cassiterite (tin(IV) oxide), In$_{Sn}$, charge +1, spin 1, about C2v symmetry, nucleus: Sn with 6 O at 2.00 to 2.17 Å, 2.17 Å from the atom with the most spin, mean of 2 alike
functional: DD-PBE0 on HSE06 geometries
remark: the isotropic part lacks core polarization
isotropic ¹¹⁹Sn hyperfine coupling constant A$_{iso}$: 59.7 MHz
¹¹⁹Sn dipolar hyperfine coupling T (A∥ = a$_{iso}$ + 2T): 2.26 MHz